Computed values

* initially bare β-Si3N4(10-10), after replacing 2 N by 3 O at 6.0 places per nm², 1.32 nm² cell: HSE06//r2SCAN+rVV10 (remark: the slab may be too thin) vacuum potential energy step change from the unmodified surface, relative to the deep-slab potential -0.59 eV
* α-quartz SiO2(0001) with 9.7 geminal silanols per nm², after replacing 6.3 OH per nm² by Cl, 1.44 nm² cell: HSE06//r2SCAN+rVV10 vacuum potential energy step change from the unmodified surface, relative to the deep-slab potential 0.42 eV
* initially bare bixbyite In2O3(111), after adsorbing 2.3 H per nm², 1.78 nm² cell: HSE06//r2SCAN+rVV10 (remark: electrons probably enter the slab's conduction band, so it's sensitive to the cell and method; its electronic state is in doubt) vacuum potential energy step change from the unmodified surface, relative to the deep-slab potential -0.79 eV
* Cl adsorbed on clean Si(100)-p(2×2) with tilted dimers, 10.2 atoms/nm², surface unit cell of 1.18 nm²: r2SCAN+rVV10 (remark: a rebuilt layer, which a real surface needn't reach; this method missed its lab check on level shifts) vacuum potential energy step change from the unmodified surface, relative to the deep-slab potential 0.72 eV
* previously adsorbate-free (100) face of MgO loaded with 5.7 HCl per square nanometer, surface unit cell of 1.41 nm²: RPBE//r2SCAN+rVV10 (remark: a rebuilt layer, which a real surface needn't reach) vacuum potential energy step change from the unmodified surface, relative to the deep-slab potential 2.53 eV
* fluorinated wurtzite-phase ZnO(0001) precovered with 5.6 F atoms/nm² in bridging positions, where 5.5 O atoms/nm² have each been exchanged for 2 more F atoms, surface unit cell of 1.08 nm²: r2SCAN+rVV10 (remark: the polar slab has an unscreened field) vacuum potential energy step change from the unmodified surface, relative to the deep-slab potential 0.98 eV
* initially bare InP(110), after adsorbing 5.4 Cl per nm², 1.47 nm² cell: rev-vdW-DF2//r2SCAN+rVV10 (remark: a rebuilt layer, which a real surface needn't reach; r2SCAN+rVV10 missed its lab check on level shifts) vacuum potential energy step change from the unmodified surface, relative to the deep-slab potential 1.45 eV
* a rearranged form of fluorinated monoclinic HfO2(-111), with F, after replacing 3.1 O per nm² by 2 F each, 1.31 nm² cell: RPBE//r2SCAN+rVV10 (remark: a rebuilt layer, which a real surface needn't reach) vacuum potential energy step change from the unmodified surface, relative to the deep-slab potential -0.16 eV
* HF adsorbed on clean Ge(100)-p(2×2) with tilted dimers, 0.8 molecules nm⁻², surface unit cell of 1.28 nm²: RPBE//r2SCAN+rVV10 (remark: r2SCAN+rVV10 missed its lab check on level shifts) vacuum potential energy step change from the unmodified surface, relative to the deep-slab potential 0.29 eV
* reconstructed fluorinated β-Ga2O3(010) with terminal and bridging F after adsorption of 4.4 HF/nm², surface unit cell of 1.37 nm²: RPBE//r2SCAN+rVV10 (remark: a rebuilt layer, which a real surface needn't reach) vacuum potential energy step change from the unmodified surface, relative to the deep-slab potential -1.26 eV
* Si0.5Ge0.5(100)-(2×1) with one H on each dimer atom, after exchanging 1.6 H per nm² for Br, surface unit cell of 1.23 nm²: rev-vdW-DF2//r2SCAN+rVV10 (remark: one random arrangement of the alloy; r2SCAN+rVV10 missed its lab check on level shifts) vacuum potential energy step change from the unmodified surface, relative to the deep-slab potential 0.33 eV
* clean rutile TiO2(110) surface after O → 2 Br exchange at 3.5 O sites per nm², surface unit cell of 1.15 nm²: HSE06//r2SCAN+rVV10 (remark: sensitive to the slab's thickness) vacuum potential energy step change from the unmodified surface, relative to the deep-slab potential 0.90 eV
* initially bare (10-10) surface of AlN after replacing 1.1 N per nm² with 3 F each, surface unit cell of 0.93 nm²: HSE06//r2SCAN+rVV10 vacuum potential energy step change from the unmodified surface, relative to the deep-slab potential 1.28 eV
* initially clean α-Al2O3(0001) surface with 7.3 O atoms per nm² each replaced by 2 F, surface unit cell of 1.37 nm²: RPBE//r2SCAN+rVV10 (remark: a rebuilt layer, which a real surface needn't reach) vacuum potential energy step change from the unmodified surface, relative to the deep-slab potential 2.64 eV
* clean rutile SnO2(110) surface after O → 2 Cl exchange at 7.0 O sites per nm², surface unit cell of 1.29 nm²: rev-vdW-DF2//r2SCAN+rVV10 (remark: a rebuilt layer, which a real surface needn't reach; sensitive to the slab's thickness) vacuum potential energy step change from the unmodified surface, relative to the deep-slab potential 0.39 eV
* a-InGaZnO4 with surface OH (rearranged structure) after OH → Cl exchange at 6.9 sites/nm², surface unit cell of 1.16 nm²: rev-vdW-DF2//r2SCAN+rVV10 (remark: a rebuilt layer, which a real surface needn't reach; one patch of a glass that a learned potential made) vacuum potential energy step change from the unmodified surface, relative to the deep-slab potential 1.52 eV
* surface-hydroxylated m-ZrO2(-111) having 4.5 bridging hydroxyls (OH) per nm² and then taking up 6.0 HF/nm², surface unit cell of 1.33 nm²: HSE06//r2SCAN+rVV10 (remark: a rebuilt layer, which a real surface needn't reach) vacuum potential energy step change from the unmodified surface, relative to the deep-slab potential 0.31 eV
* initially bare α-MoO3(010), after adsorbing 5.4 HF per nm², 1.29 nm² cell: r2SCAN+rVV10 (remark: a rebuilt layer, which a real surface needn't reach; the slab may be too thin) vacuum potential energy step change from the unmodified surface, relative to the deep-slab potential -0.80 eV
* 4H-SiC(0001), with one H on each top Si atom, after adsorbing 12.2 O per nm², 0.98 nm² cell: HSE06//r2SCAN+rVV10 (remark: a rebuilt layer, which a real surface needn't reach; on the hexagonally stacked one of this polytype's two terraces; r2SCAN+rVV10 missed its lab check on level shifts) vacuum potential energy step change from the unmodified surface, relative to the deep-slab potential -2.26 eV
* GaN (10-10) surface, bare before adsorption, with 18.3 × 10¹⁴ F atoms/cm² adsorbed, surface unit cell of 0.99 nm²: RPBE//r2SCAN+rVV10 (remark: a rebuilt layer, which a real surface needn't reach) vacuum potential energy step change from the unmodified surface, relative to the deep-slab potential 2.72 eV
* initially bare bixbyite Y2O3(111), after adsorbing 9.3 HF per nm², 1.94 nm² cell: r2SCAN+rVV10 (remark: a rebuilt layer, which a real surface needn't reach) vacuum potential energy step change from the unmodified surface, relative to the deep-slab potential -0.30 eV